Computed values

Q: What does r2SCAN meta-GGA give for Be on Ga's site next to Ca on Ga's site in beta-Ga2O3 (space group C2/m) (in its lowest form at each charge) (remark: the supercell may bias an open shell's anisotropy; not checked against measurements)?
A: The formation energy shift per percent of tensile biaxial (001) strain, q = -1, at EF = EV is -108 meV/% and the first derivative of the defect formation energy with respect to tensile strain, [100] uniaxial stress, q = -1, Fermi level pinned at the top of the valence band is -39 meV/%.

Q: What does r²SCAN on HSE06 geometries give for a selenium-on-oxygen substitution in bixbyite diindium trioxide (charge +1, spin 1/2, about C1 symmetry, nucleus: In with 6 O at 2.16 to 2.22 Å, 3.44 Å from the atom with the most spin) (remark: this charge is never the stable one)?
A: The e²Qq/h of ¹¹⁵In is 161 MHz and the Voronoi spin population of the atom is -0.004 electrons.

Q: What does r²SCAN on HSE06 geometries give for the boron-beryllium pair (B_Si–Be_Si) in 4H-carborundum (space group P63mc) (4H polytype, charge 0, spin 1/2, on the hexagonal site of Si and the hexagonal site of Si, about C1 symmetry, nucleus: Si with 4 C at 1.87 to 1.90 Å, 1.87 Å from the atom with the most spin) (remark: the cell is far too small for this state)?
A: The Voronoi spin population of the atom is 0.001 electrons.

Q: What does r²SCAN on HSE06 geometries give for the gallium-lanthanum pair (Ga_Al–La_Al) in corundum (aluminum(III) oxide) (charge +2, spin 1, about C1 symmetry, nucleus: Al with 6 O at 1.78 to 2.24 Å, 6.63 Å from the atom with the most spin)?
A: The ²⁷Al nuclear quadrupole coupling constant (NQCC) is -7.49 MHz and the Voronoi spin population of the atom is -0.004 electrons.

Task: estimate the LAK on r²SCAN geometries result for a Ga atom (bonded to 5 O; to 4 O without the defect; 3.75 Å from the defect) at an O vacancy (charge +2; the missing O was bonded to 2 Ga and 1 Zn; nearest metals Ga at 1.8 Å, Zn at 2.3 Å, Ga at 2.4 Å, Ga at 3.1 Å and Ga at 3.1 Å) in amorphous Ga-Zn-O with Ga:Zn = 2:1 (remark: such values missed their lab check; a learned potential made the glass).
Answer: quadrupole interaction constant C_Q of the ⁷¹Ga nucleus 9.9 MHz

Task: estimate the r²SCAN+rVV10 result for one NH3 molecule in amorphous GeO2 (at one cell's bottleneck, in a ring of 7 Ge and 7 O atoms, centred 1.79 Å from the nearest atom of the undisturbed glass, closest contact H to O 1.69 Å, at the transition state) (remark: a learned potential made the glass; a lower path may be missing).
Answer: Bader charge q_mol of the molecule 0.18 e, maximum intramolecular bond distance 1.026 Å, displacement of the most displaced atom of the amorphous host 0.84 Å and strain energy of the glass network 1.81 eV

Q: What does RPBE give for Nb ad-cluster of 4 atoms on Ta(110) (unreacted with the surface) (remark: the same calculation in r2SCAN+rVV10 missed its lab check)?
A: The E_upright/heaped − E_flat is 1.97 eV.

Q: What does r²SCAN+rVV10 give for a surface N atom (bonded to H and Ga, and to Hf of the adsorbate; level with the adsorbate-free surface's top heavy atom) beside the adsorbed product of the step N-H* + Hf(NMe2)4 → N-Hf(NMe2)3* + HNMe2 on (NH2 + H)/GaN(10-10) (one Ga-NH2 bond per top Ga, one N-H bond per top N) (adsorbed at a surface density of 1.01 × 10¹⁴ per cm²) (remark: the product may have lower forms)?
A: The bond distance R(N–H) is 1.02 Å, the bond distance R(N–Ga) is 1.86 Å and the N–Hf(ads) bond length is 2.09 Å.

Task: estimate the RPBE//rev-vdW-DF2 result for SiH4* dissociating to SiH3* + H* on Ni/Si-terminated NiSi(111) at 1.3 iPr-amd/nm² (1.54 nm² cell, iPr-amd: N,N'-diisopropylacetamidinate) (remark: no saddle was found on the path).
Answer: peak energy of the proposed pathway relative to the adsorbed products at infinite separation 1.76 eV

Task: estimate the GGA-PBEsol result for the band of the bend of OH bonded to Si (2 modes per cell) at the reacting site after the step O-H* + Si(nPr)Cl3 → O-Si(nPr)Cl2* + HCl on α-cristobalite SiO2(101) with 4.9 single silanols per nm² (1.6 nm² cell) (remark: not checked against measurements; the product may have lower forms; less sure, as it couples to atoms that were held).
Answer: integrated IR absorption intensity per cell, polarised along the surface normal 130 km/mol

Q: What does r2SCAN meta-GGA give for an O atom (bonded to 2 In and 1 Ga at 1.81 to 2.18 Å) in amorphous In-Ga-O with In:Ga = 3:1 (non-defective cell, melt-quench realization 8) (remark: such values missed their lab check; a learned potential made the glass)?
A: The ¹⁷O C_Q is 2.96 MHz and the quadrupole asymmetry parameter η is 0.74.

Task: estimate the r2SCAN meta-GGA result for 3C-SiC:Se (F-43m, [Se] = 1.5×10²¹ cm⁻³, 3.12% of Si sites) (periodically repeated neutral impurity with -43m point symmetry, at the pure host's r2SCAN lattice constants, SOC not included) (remark: not checked against measurements).
Answer: calculated undoped host band gap 1.720 eV

Task: estimate the B3LYP-D4/C-PCM result for Mo–O bond cleavage in MoO2(OH)-OMoO2OH (MoO3 cluster model) by HF2⁻ and NH4⁺ in aqueous solution (3 more waters included explicitly, 1 mol dm⁻³ etchant with its components already associated, metal first takes up the new ligand) (remark: this method missed its lab check; a lower path may exist; the metal has fewer neighbors than in many solids, so may react far more easily than its film; the metal may hold too few waters; ωB97M-V's barriers on metals are below measured ones; forms with a further bridge, which can be much lower, were left out).
Answer: free energy rise between the two structures that determine the ωB97M-V barrier (25 °C) 36.1 kJ mol⁻¹

Task: estimate the RPBE result for CdTe (space group F-43m) (in shear on (001) along [110], other stresses relaxed) (remark: not checked against measurements).
Answer: engineering shear strain at peak shear stress 26.7 %

Task: estimate the HSE06 hybrid DFT result for polar orthorhombic Hf0.5Zr0.5O2 (space group Pca2_1) with 6.25% of the cations replaced by Ga and 6.25% by P (fully relaxed Hf14Zr14Ga2P2O64 supercell, one special quasi-random structure).
Answer: ⟨ε^S⟩, static relative permittivity 23.5, static dielectric constant along the long a axis at fixed strain 19.6, static dielectric constant along b at fixed strain 23.4 and static dielectric tensor component ε33 at fixed strain, with 3 along the polar axis c 27.6

Q: What does LAK ΔSCF on r²SCAN geometries give for a Zn atom (with a share of the trapped electrons; neighbours O at 1.92, 2.06 and 2.10 Å; nearest metal Zn at 2.40 Å; 2.42 Å from the defect) at an O vacancy holding one H (charge -1; as H on metal; the missing O was bonded to 2 Ga and 2 Zn; nearest metals Ga at 1.7 Å, Zn at 2.1 Å, Ga at 2.3 Å, Zn at 2.4 Å and Zn at 2.8 Å) in amorphous Ga-Zn-O with Ga:Zn = 1:1 (remark: not checked against measurements; a learned potential made the glass; it may ionize in a larger cell; metals trap two of the electrons; without the cell's charged background, about 0.2 eV higher per unit of positive charge)?
A: The Zn 2p chemical shift in binding energy, referenced to the average of all Zn sites in the defect-free film is -0.70 eV.

Task: estimate the r²SCAN molecular dynamics result for the recoil ejection of H from the surface of GaAs(110):OH,H (OH on each top Ga, H on each top As) (6.189 eV H recoil perpendicular to and away from the surface, outermost site, 1 H–O surface bond, cell area 1.35 nm², 0 K, one run).
Answer: magnetization integrated over the atomic spheres of the H at 1.63 fs 0.00 μB, magnetization integrated over the atomic spheres of the H at 3.69 fs 0.00 μB, magnetization integrated over the atomic spheres of the H at 7.06 fs 0.31 μB, magnetization integrated over the atomic spheres of the H at 12.51 fs 0.37 μB and magnetization integrated over the atomic spheres of the H at 19.84 fs 0.38 μB

Task: estimate the transition-state theory on HSE06-D3(BJ)//r²SCAN+rVV10 result for the etch step (*Ge)2(*GeH)GeF + HCl(g) → (*Ge)2GeClF + *GeH2 (HCl breaking the Ge-Ge dimer bond) on Ge(100)-(2×1), with one H on each dimer atom (1.28 nm² cell) (remark: r2SCAN+rVV10 missed its lab check on barriers).
Answer: decadic logarithm of the barrier-crossing rate constant in s⁻¹ from the adsorbed state at 25 °C -12.9, decadic logarithm of the barrier-crossing rate constant in s⁻¹ from the adsorbed state at 250 °C -1.8 and decadic logarithm of the barrier-crossing rate constant in s⁻¹ from the adsorbed state at 600 °C 4.1

Q: What does r²SCAN-D4/SMD//B3LYP-D4 with no outer waters give for the aqueous half-reaction [WO2F2(OH)2]²⁻ + H⁺ + e⁻ ⇌ [WOF2(OH)3]²⁻ (remark: the same calculation in ωB97M-V/SMD missed its lab check; the method's mean absolute error on like measurements is 0.26 V)?
A: The standard reduction potential vs. SHE is -0.91 V.

Task: estimate the HISS result for a Si vacancy near the interface of HfO2 on Si(001) (0.3 Å into the Si from interface 2, the lower (001) face of Si against HfO2, at a site bonded to 2 O + 2 Si, Fermi level at the VBM of Si, against Si) (remark: one site in one model; the defect moves or rebonds away from this site; includes a wider rearrangement of the stack; not checked against measurements).
Answer: formation energy, charge state +1 2.22 eV

Task: estimate the DD-RSH-CAM result for a ruthenium interstitial defect in cubic lanthanum sesquioxide (remark: a lower state may be missing; this method missed its lab check on levels).
Answer: spectral width of the emission at T = 300 K (e⁻ capture, initial q = +3) 0.65 eV

Q: What does r²SCAN+rVV10 give for the etch step (*Si)2(*SiH)SiH + H(g) → (*Si)2SiH2 + *SiH (H• breaking the Si-Si dimer bond; doped with P; P in place of a subsurface Si, two bonds from the site) on Si(100)(2×1) with two H atoms per dimer (one on each Si) (A_cell = 1.18 nm²) (remark: not checked against measurements; a state is metallic, and so sensitive to the k-mesh; the radical is already chemically bound)?
A: The adsorption energy E_ads before reaction (negative = exothermic) is -1.31 eV.

Q: What does rev-vdW-DF2 give for the reaction Mo(CH3NCH2)(N(CH3)2)* → Mo(N(CH3)2)* + CH3NCH2* on Si-terminated Mo3Si(110) precovered with 14.8 Si per nm² (slab cell with a surface area of 1.35 nm²) (remark: this method puts whole depositions too far uphill; the surface itself rearranges; the layer has a lower arrangement that the search missed)?
A: The energy change of the surface reaction, each species adsorbed on its own is -0.79 eV.

Q: What does HSE06 on r²SCAN geometries give for a Zn atom (bonded to 4 O; 2.61 Å from the defect) at interstitial H (charge -1; as H on metal; nearest metals Zn at 1.7 Å, Zn at 1.7 Å, Zn at 2.6 Å, In at 2.6 Å and In at 3.3 Å) in amorphous In-Zn-O with In:Zn = 1:5 (remark: such values missed their lab check; a learned potential made the glass; usually not the lowest form at this charge)?
A: The ⁶⁷Zn quadrupolar coupling constant C_Q is 18.8 MHz.

Q: What does r²SCAN molecular dynamics give for the recoil ejection of Zn from the surface of pristine amorphous InGaZnO4 surface (outward normal impulse on the zinc atom, bound to the surface via 3 oxygen neighbors and recessed 1.55 Å from the highest atom, recoil energy 11.84 eV, one trajectory in a 1.16 nm² cell at 0 K) (remark: a learned potential made the glass)?
A: The force on zinc directed back towards the surface at 83.82 fs is 1.20 eV/Å, the force on zinc directed back towards the surface at 104.82 fs is 0.71 eV/Å and the force on zinc directed back towards the surface at 128.82 fs is 0.32 eV/Å.

Q: What does r²SCAN with half a core hole give for an O atom (neighbours Zn at 2.09 Å (which has 4 O), In at 2.11 Å (5 O), Zn at 2.27 Å (5 O), In at 2.28 Å (6 O)) in amorphous InGaZnO_x (In/Ga/Zn molar ratio 2/1/1) (sample 5, generated by quenching, no defect introduced, smeared by 1 eV, energy axis anchored to the peak position measured for ZnO) (remark: such values missed their lab check; a learned potential made the glass)?
A: The oxygen K-edge XAS onset (0.25 Mb cross-section threshold) is 530.76 eV, the centre of gravity of the oxygen K-edge X-ray absorption spectrum over 528–548 eV is 538.07 eV, the O K-edge XAS peak position (1st of 2 peaks) is 534.2 eV and the E_peak (O K-edge XAS, 2nd of 2 peaks) is 537.8 eV.

Q: What does r2SCAN meta-GGA give for an unsupported 1.31-nm-thick nanosheet with (0001) faces, made of tantalum disilicide (space group P6222) (6-layer slab)?
A: The geometry-optimised interlayer separation (layers 1 and 2 from the top) is 2.209 Å, the geometry-optimised interlayer separation (layers 2 and 3 from the top) is 2.196 Å and the geometry-optimised interlayer separation (layers 3 and 4 from the top) is 2.196 Å.

Task: estimate the r²SCAN+rVV10//rev-vdW-DF2 result for the splitting of surface-bound NH3 into surface-bound NH2 and H on the iridium (111) surface already carrying 1.2 cyclopentadienyl ligands per square nanometer (slab cell with a surface area of 1.61 nm²) (remark: the same calculation in rev-vdW-DF2 missed its lab check on clean surfaces' barriers; any barrier to entering the layer is left out).
Answer: transition-state level on the energy profile, with the gas-phase reactant as zero 0.13 eV

Q: What does PBE0-D3(BJ)/SMD//B3LYP-D4 give for the oxidative attack of H2SO5 on the Ge–Si bond of the Ge(OH)3–SiH3 cluster model of SiGe in water (multi-step oxidation pathway, 3 extra explicit waters, 1 mol L⁻¹ pre-associated etchant) (remark: this method missed its lab check)?
A: The ΔG of the reactant complex vs. separated reactants (25 °C) is 2.3 kJ mol⁻¹, the Gibbs energy of the first transition state relative to the separated reactants (Si-O forms, Ge-Si breaks and 2 H transfers, 25 °C) is 66.1 kJ/mol, the Gibbs free energy of the intermediate (bond cleaved, nothing in its place) relative to the separated reactants at 25 °C is -13.3 kJ mol⁻¹, the Gibbs energy of the second transition state relative to the separated reactants (Ge-O forms, O-O breaks and 2 H transfers, 25 °C) is 35.9 kJ/mol and the product-complex free energy at 25 °C, referenced to the free reactants is -425.8 kJ mol⁻¹.

Task: estimate the r2SCAN meta-GGA result for a free-standing 0.73 nm thick (100) film of PtAl (space group P213) (6 atomic layers, both faces Al/Pt-terminated and cut 0.92 Å above the next Al/Pt layer, with 4.2 O atoms/nm² adsorbed in an ordered layer on the top face, 300 K, current along the less conductive in-plane <100> axis, by projection on atomic spheres).
Answer: G_ads/G_total (ballistic, adsorbed O) 4.0 %, fraction of the ballistic conductance carried by layer 1 from the top (Al/Pt) 15.6 %, fraction of the ballistic conductance carried by layer 2 from the top (Al/Pt) 15.7 %, fraction of the ballistic conductance carried by layer 3 from the top (Al/Pt) 15.5 %, fraction of the ballistic conductance carried by layer 4 from the top (Al/Pt) 16.1 % and fraction of the ballistic conductance carried by layer 5 from the top (Al/Pt) 16.2 %

Task: estimate the ωB97M-V/SMD//B3LYP-D4 result for the first transition state of OH⁻-induced aqueous scission of the Si-Si bond in Si(OH)3-SiH(SiH3)2, a silicon cluster model (3 further explicit waters, etchant at 1 mol/L, associative path; at this point: Si-O forms and H transfer).
Answer: Si–Si(leaving group) Wiberg bond index 0.86, partial charge on the central Si from IAO population analysis 1.55 e, intrinsic atomic orbital (IAO) charge of the departing silicon -0.09 e and Wiberg bond order of the Si–O bond being formed 0.22

Q: What does r²SCAN+rVV10 on r²SCAN geometries give for an added Ni atom in a-HfAl2O5 (q = +1, EF = Eg/2 above the VBM, average of the lowest-energy sites of all cells) (remark: not checked against measurements; a learned potential made the glass; the glass settled further in some cells)?
A: The incorporation energy with respect to bulk Ni is 1.02 eV and the solution energy relative to an isolated Ni atom is -3.83 eV.